{"formula": "MgZn4S5", "sg": "No. 160", "case": "(11-20) face, slab thickness = 3.9 Å", "xc": "PBE", "CBM depth below vacuum [eV]": 3.24}